First-principles data

AlN [P63mc], ordered alloy formed by replacing 1 out of every 8 N atoms with P, WZ structure, P3m1 Al8N7P cell, charge state q = 0, tension ∥ [0001], other σij = 0 by DFT (r2SCAN) (remark: not checked against measurements; earlier instabilities weren't tested) -> ideal tensile strength (ITS, first local maximum in true stress) 30.0 GPa, engineering tensile strain at peak stress 11.9 %, change in ideal tensile strength relative to the pure host -29.7 %
GaN [P63mc], wurtzite phase, tensile loading in the [0001] direction under 8 GPa constant confining pressure, remaining stresses relaxed, stress and strain measured from the hydrostatically compressed state by HSE06 on r2SCAN geometries (remark: not checked against measurements) -> estimated ideal tensile strength σ_ideal at the r2SCAN peak-stress strain 45.0 GPa
Si [Fd-3m], ordered alloy formed by replacing 1 out of every 16 Si atoms with Sn, cell formula Si15Sn, SG F-43m, charge 0, tensile axis [111], other σij = 0 by DFT (PBEsol) (remark: not checked against measurements; earlier instabilities weren't tested) -> ideal tensile strength (ITS, first local maximum in true stress) 18.2 GPa, engineering tensile strain at peak stress 17.5 %, change in ideal tensile strength relative to the pure host -10.2 %
Ge [Fd-3m], ordered alloy with Si on 1 of 2 Ge sites, neutral GeSi cell of symmetry F-43m, in tension along [111], other stresses relaxed by HSE06 on r2SCAN geometries (remark: not checked against measurements; earlier instabilities weren't tested) -> estimated ideal tensile strength σ_ideal at the r2SCAN peak-stress strain 18.9 GPa
Al2O3 [R-3c], corundum prototype, [10-1-1] tensile test, uniaxial stress state by DFT (r2SCAN) (remark: this method missed its lab check) -> ideal tensile strength (ITS, first local maximum in true stress) 20.6 GPa, σ_ideal/E 0.053
Ru [P63/mmc], uniaxial tension along [2-1-10] superimposed on a constant hydrostatic pressure of 8 GPa, other stress components relaxed, stress and strain relative to the hydrostatic state by RPBE (remark: not checked against measurements) -> ideal tensile strength (ITS, first local maximum in true stress) 30.4 GPa, engineering tensile strain at peak stress 12.5 %
Al [Fm-3m], [111] tensile deformation with full transverse and shear relaxation by RPBE (remark: the same calculation in r2SCAN missed its lab check; in r2SCAN an instability sets in before the peak) -> ideal tensile strength (ITS, first local maximum in true stress) 10.2 GPa
Σ5 (310)[001] symmetric tilt grain boundary in bcc Mo, mode I loading normal to the GB, 0 K, lateral lattice clamped, bicrystal with 26 sites, narrowest span 3.2 Å, interboundary distance 13 Å, 450 eV cutoff by DFT (PBEsol) (remark: not checked against measurements; usually a few % past an instability) -> peak normal stress σ_max in an ab initio tensile test 35.2 GPa
GaAs [F-43m], ordered alloy formed by replacing 1 out of every 8 Ga atoms with B, cell formula Ga7BAs8, SG F-43m, charge 0, tensile axis [111], other σij = 0 by DFT (r2SCAN) (remark: not checked against measurements; earlier instabilities weren't tested) -> ideal tensile strength (ITS, first local maximum in true stress) 9.93 GPa, engineering tensile strain at peak stress 8.8 %, change in ideal tensile strength relative to the pure host -24.5 %
fcc Cu Σ5(310)[001] symmetric tilt grain boundary with substitutional Sb, one Sb atom per 0.20 nm² of GB area, tension normal to the GB at 0 K, lateral lattice parameters fixed, 40-site bicrystal, minimum width 3.6 Å, GB spacing 12 Å by DFT (r2SCAN) (remark: not checked against measurements; usually a few % past an instability) -> peak normal stress σ_max in an ab initio tensile test 12.9 GPa